Calculations on Mg₈Cu₂AlZn (P422) with optB86b-vdW (remark: doubtful: it includes the strain energy of another functional's geometry) yield a formation energy of -0.1 eV/atom.
Calculations on CaScSe₂ (P4/mmm) with HSE06 (remark: doubtful: it includes the strain energy of another functional's geometry) yield a formation energy of -1.9 eV/atom.
Calculations on In5N4As (Imm2) with r2SCAN+rVV10 yield a formation energy of -0.1 eV/atom.
Calculations on CrTi₂SiC₄ (P3m1) with r²SCAN yield a formation energy of -0.1 eV/atom.